At the r2SCAN level, the neutral point defect $\mathrm{V_{Co}}$ in CoAg$_4$Al$_3$ (R3m, rhombohedral) (32 atoms/cell) shows a density of states within about 0.4 eV of the Fermi level of 0.346 states/eV per atom, a spin polarisation near the Fermi level of -2.80 %, a net spin moment of the cell of 1.815 μB and a largest spin moment on one atom of 0.606 μB.